Computed values

At the PET-MAD-S 1.6 (machine-learned potential) level, HfTiAu₂ (P4mm) ((001) plane strained biaxially by -1.5%) (remark: without LO-TO splitting) shows a highest-frequency Γ mode without LO–TO splitting of 244 cm^-1.
According to DFT (LDA), HfTi₅Fe₄Ni₂ (I4/mmm) has a density of electronic states g(E) within roughly 0.4 eV on either side of the Fermi level of 0.990 states/eV per atom.
At the DFT (r2SCAN) level, AuGeAs (R3m) shows a ρ_calc of 7.877 g/cm^3, a mean NN distance of 2.416 angstrom, a length of lattice vector a of 3.744 angstrom, a c of 17.94 angstrom and a ⟨d⟩ from the Ge site to its 4 NNs of 2.431 angstrom.
At the N12 level, MgMnAu₃Sn (R3m) (remark: not the ground state) shows a magnetic moment per atom of 0.66 Bohr magnetons per atom.
At the DFT (r2SCAN) level, Pb₄SSe₂Te (P2/m) shows a heat of formation of -0.61 eV per atom.
At the DFT (r2SCAN) level, YTlTe₂ (R3̄m) shows a min. optical phonon freq. at Γ (imag. as negative) of 42.08 cm^-1, an orientationally averaged electronic relative permittivity εr,∞ of 8.626 and a n_avg (long-wavelength limit, mean over directions) of 2.937.
According to DFT (r2SCAN), WMoRu (P4/nmm) has a density of electronic states g(E) within roughly 0.2 eV on either side of the Fermi level of 0.672 states/eV per atom, a Drude ħω_p (rms average over x, y and z) of 4.364 eV, an unscreened plasma energy in the basal plane of 4.903 eV, a Drude plasma frequency for light polarized along c of 3.011 eV, a directionally averaged resistivity–mean free path product of 11.36 10⁻¹⁶ Ω m² and a resistivity–mean free path product in the basal plane of 8.880 10⁻¹⁶ Ω m².
At the PET-OMat-S (machine-learned potential) level, Ag₂Au₃Zn (P4/mmm) shows a min. optical phonon freq. at Γ (imag. as negative) of 43.46 cm^-1.
At the DFT (r2SCAN) level, Cs₂OsO₂F₄ (C2/m) (remark: doubtful) shows an electron effective mass m* of 4.31 mₑ.
According to MACE-MPA-0 (machine-learned potential), Ta3Co2In3 (P-62m) has a Voigt–Reuss–Hill shear modulus of 60.66 GPa, an E_VRH of 161.6 GPa, an elastic stiffness c11 of 242.5 GPa, an elastic stiffness c12 of 130.3 GPa, an elastic stiffness c13 of 122.4 GPa and an elastic stiffness c33 of 210.6 GPa.
According to DFT (r2SCAN), Cs₂POF₅ (I4mm) has an electron effective mass m* of 0.54 mₑ.
According to DFT-PBEsol, AgAuIn₂ (P4/mmm) (under 10 GPa) has a volume of 18.2 Å3/atom.
In experiments on K2O (Fm-3m), the formation enthalpy is -86 kcal/mol, or -1.24 eV/atom (298 K). At the DFT (r2SCAN) level, K2O (Pnma) shows a heat of formation of -1.16 eV per atom.
According to GFN1-xTB (tight binding), SnSi₃ (R3̄m) ((0001) plane strained biaxially by +3%) has a min. optical phonon freq. at Γ (imag. as negative) of 42.56 cm^-1.
According to DFT-PBEsol, VPd₂Au (P4/mmm) has a min. optical phonon freq. at Γ (imag. as negative) of 77.40 cm^-1.
At the DFT (r2SCAN) level, CdZnSc₄O₈ (F4̄3m) shows a hole effective mass (harmonic mean over directions) of 0.999 mₑ.